Calculated properties

CoCl2, isolated sheet
functional: DFT-PBEsol
vacuum work function: 5.9 eV

HfTaS2Te2, isolated sheet
functional: PBEsol+SOC
vacuum work function: 4.7 eV

WSe2, isolated sheet, +1.5% in-plane uniaxial strain perpendicular to the shortest lattice vector
functional: DFT-PBEsol
vacuum work function: 5.0 eV

InSbSe3, isolated sheet
functional: DFT-r2SCAN
vacuum work function: 5.5 eV